Calculated properties

HSE06 ΔSCF on r²SCAN+rVV10 geometries predicts that a Si atom (in Cl5Si2; bonded to 2 Cl and Si, and to S of the surface) of the adsorbed product of the step S-H* + Si2Cl6 → S-Si(SiCl3)Cl2* + HCl (SiCl3 = trichlorosilyl) on zinc-blende ZnS(110), with one H2S for each top Zn, a third of them split into SH and H (coverage 0.82 per nm²) (remark: its lab check passed, but had no case like this; the surface is metastable, as it has a lower form; the product may have lower forms) has a Si 2p3/2 binding energy (referenced to the vacuum level of the adsorbate-free surface, calibrated to one measured line) of 107.09 eV.

LDA on r²SCAN+rVV10 geometries predicts that a substrate-free HfO2 film 6 cation layers thick, cut parallel to the (001) plane of the tetragonal P42/nmc crystal (Miller indices refer to a 3.6 × 3.6 × 5.2 Å cell, 1 O per 25 Å² cell on each surface replaced by 2 Cl each) (remark: not checked against measurements; it may have no barrier to the lower form; only metastable) has a specific surface energy (mean of both faces, relative to the crystal and free HCl and H2O at 0 K) of 1.25 J m-2, a formation energy relative to bulk monoclinic P21/c and gas-phase HCl and H2O at 0 K of 445.7 meV per cation and a magnitude of the vacuum-level step across the film of 0.00 eV.

HSE06 ΔSCF on r²SCAN+rVV10 geometries predicts that a C atom (in C8H23OSb2Si2; bonded to 3 H and Si; one of 6 alike) of the adsorbed product of the step O-Sb(OEt)2* + Sb(SiMe3)3 → O-Sb(OEt)(Sb(SiMe3)2)* + SiMe3(OEt) (earlier: Sb(OEt)3 binds at O-H and loses OEt as EtOH) on α-cristobalite SiO2(101) with 4.9 single silanols per nm² (coverage 0.61 per nm²) (remark: its lab check passed, but had no case like this; the product may have lower forms; less sure, as electrons probably drifted into a level that the hole pulls down) has a C 1s binding energy (referenced to the vacuum level of the adsorbate-free surface, calibrated to one measured line) of 289.85 eV.

ωB97X-V gives the activated complex through which RuCl2(CO)3 and Al(CH3)3 exchange ligands in the gas phase to form Ru(CH3)Cl(CO)3 and Al(CH3)2Cl (step 2 of the 2-step path with 2S+1 = 1) an imaginary frequency ν‡ (absolute value) of 59 cm^-1 and a net charge of the first reactant fragment from Hirshfeld population analysis of -0.06 e.

r²SCAN predicts that BeTe in F-43m, #216 (fully relaxed (111)[1-10] shear deformation) has a shear component of the Cauchy stress at an imposed shear strain of 21% of 6.11 GPa, a shear component of the Cauchy stress at an imposed shear strain of 24.5% of 6.69 GPa, a shear component of the Cauchy stress at an imposed shear strain of 28% of 7.16 GPa, a shear component of the Cauchy stress at an imposed shear strain of 31.5% of 7.53 GPa, a shear component of the Cauchy stress at an imposed shear strain of 35% of 7.80 GPa and a shear component of the Cauchy stress at an imposed shear strain of 37.2% of 7.88 GPa.

PBEsol ΔSCF on HSE06+D3(BJ) geometries gives a W atom (bonded to 5 Se at 2.49 to 2.54 Å and 1 W at 3.09 Å; 2.5 Å from the defect's centre; 3.1 Å into the monolayer WSe2 from the other interface) at a Se vacancy (charge -1; spin moment 1 μB; 1.6 Å into the monolayer WSe2 from the interface) in a stack of non-crystalline HfO2 on top of a single WSe2 monolayer (remark: atoms' shifts narrowly missed their lab check; one small model of the interface) an initial-state part of the W 4f shift (relative to the mean line inside the monolayer WSe2 without the defect) of -0.53 eV and a final-state (screening) part of the W 4f shift (relative to the mean line inside the monolayer WSe2 without the defect) of -0.05 eV.

rev-vdW-DF2 predicts that an ordered monolayer of the phosphonic acid C6H6F9O3P (R-PO(OH)2 → RPO3H* + ½ H2, R = 1H,1H,2H,2H-perfluorohexyl) on bare Cu(100) (3.16 molecules per nm², 1 per cell) (remark: this kind of calculation missed its lab check; such changes were mostly too negative) has a work function difference (coated minus uncoated) of -0.38 eV.

harmonic transition-state theory on rev-vdW-DF2 predicts that the elementary step Pt(CH3)2(CO)2* + H* → Pt(CH3)(CO)2* + CH4* on Pt(111) (remark: this method missed its lab check on barriers) has a log10 of the forward reaction rate per site in s⁻¹ at unit coverages and 200 °C of 4.7, a log10 of the forward reaction rate per site in s⁻¹ at unit coverages and 300 °C of 6.3 and a log10 of the forward reaction rate per site in s⁻¹ at unit coverages and 400 °C of 7.4.